Simulation summary

Formula & Space group & Case & Theory & Result & expt. \\
\hline
cubic spinel In$_2$CdO$_4$ & - & -0.75% biaxial strain in the (001) plane & GGA-PBEsol & density 7.008 g/cm^3; mean NN distance 2.177 angstrom; shortest center-to-vertex distance in the Cd coordination polyhedron 2.191 angstrom; distance from cadmium to the furthest atom in its first coordination sphere 2.191 angstrom; strain along the (001) plane normal 1.034 % & unstrained In2CdO4 (spinel, Fd-3m): density = 6.92 g/cm³ (powder) \\
ordered PdIn$_{0.5}$Al$_{1.5}$ & Fmm2 & - & MACE-MPA-0 (machine-learned potential) & modulus of rigidity (Hill average) 32.76 GPa; Hill-averaged Young's modulus 88.32 GPa & - \\
BiAgCs$_2$Br$_6$ double perovskite & - & -0.8% biaxial strain in the (001) plane & GGA-PBEsol & elastic strain energy 0.783 meV atom⁻¹; avg. in-plane stress (+ = tension) -0.438 GPa & - \\
Nb3S4Se2 & - & sheet & GGA-PBE & D(E) averaged from about 0.2 eV below to about 0.2 eV above E$_F$ 0.915 states/eV per atom & - \\